Simulation summary

formula & space group & system & theory & result \\
\hline
TaNb$_{7}$C$_{4}$ & Cm, No. 8 & close pair & r²SCAN & mean density of states in a window of roughly ±0.4 eV centred on E$_{F}$ 0.349 states/eV per atom \\
Nb2Rh9Zn & P4/mmm & - & PBEsol & mean density of states in a window of roughly ±0.4 eV centred on E$_{F}$ 0.855 states/eV per atom; polycrystalline shear modulus in the Voigt-Reuss-Hill approximation 134.0 GPa; Young's modulus E in the Hill approximation 343.5 GPa; C$_{11}$ 391.5 GPa; C$_{12}$ 197.0 GPa; C$_{13}$ 202.8 GPa \\
niobium digermanide & P3$_{2}$12, No. 153 & Mg replacing Ge (Mg$_{\mathrm{Ge}}$), 1 in 18 & r²SCAN & mean density of states in a window of roughly ±0.4 eV centred on E$_{F}$ 0.325 states/eV per atom \\
Sr$_{2}$AuAl$_{7}$ & P4mm, No. 99 & Ni replacing Al (Ni$_{\mathrm{Al}}$) (site 1 of 5), 1 in 28 & r²SCAN+rVV10 & mean density of states in a window of roughly ±0.4 eV centred on E$_{F}$ 0.302 states/eV per atom \\